Q: What does HSE06 give for W$_{\mathrm{Hf}}$ in ferroelectric orthorhombic hafnium dioxide (total magnetic moment 3 μB for q = -1 and 2 μB for q = -2) (remark: one charge is never the lowest (negative U); such values missed their lab check)?
A: The reorganization energy in charge state -1, from the optimized geometry of charge state -2 is 1.51 eV, the dimensionless Huang–Rhys coupling constant S for the defect relaxing in charge state -1 from its charge -2 geometry is 60, the effective phonon energy ħΩ in charge state -1, along the -1/-2 configuration coordinate is 21 meV, the effective phonon energy ħΩ in charge state -2, along the -1/-2 configuration coordinate is 22 meV and the emission linewidth at 0 K for hole capture by the -2 charge state is 0.50 eV.